Cr2PaSbO8 [I-4m2] by hybrid DFT (HSE06) -> max. abs. magnetic moment per Cr atom (within atomic spheres) 1.54 Bohr magnetons